Simulation summary

cubic Ba$_2$CaCrO$_6$ (space group Fm$\bar{3}$m) by r2SCAN meta-GGA -> ΔE$_f$ -2.65 eV atom⁻¹
orthorhombic CaMgInSn (space group Pmmm) by r2SCAN meta-GGA -> ΔE$_f$ -0.42 eV atom⁻¹
orthorhombic Ba$_2$RhP (space group Amm2) by r²SCAN+rVV10 -> ΔE$_f$ -0.85 eV atom⁻¹
rhombohedral Y$_8$P$_4$Se$_3$S (space group R$\bar{3}$m) by r2SCAN meta-GGA -> ΔE$_f$ -2.07 eV atom⁻¹
tetragonal RbKCdCl$_4$ (space group I4mm) by r²SCAN+rVV10 -> ΔE$_f$ -1.93 eV atom⁻¹
tetragonal Ti$_2$Ni$_2$Au (space group P4/mbm) by r2SCAN meta-GGA -> ΔE$_f$ -0.47 eV atom⁻¹
triclinic Pr$_2$GeO$_4$(CN$_2$) (space group P$\bar{1}$) by r2SCAN meta-GGA -> ΔE$_f$ -2.15 eV atom⁻¹
Ca5Ge2As6 (space group Pbam) by r2SCAN meta-GGA -> ΔE$_f$ -1.02 eV atom⁻¹
monoclinic KEuP$_4$O$_{12}$ (space group P2$_1$/c) by r2SCAN meta-GGA -> ΔE$_f$ -2.56 eV atom⁻¹
HfTiRh2 (space group Cmcm) by r2SCAN meta-GGA -> ΔE$_f$ -0.82 eV atom⁻¹
tetragonal Pd$_{12}$PtCu$_3$ (space group P4/mmm) by r2SCAN meta-GGA -> ΔE$_f$ -0.05 eV atom⁻¹
tetragonal Sr$_2$Au$_4$Ge$_3$Si (space group P$\bar{4}$m2) by r2SCAN meta-GGA -> ΔE$_f$ -0.49 eV atom⁻¹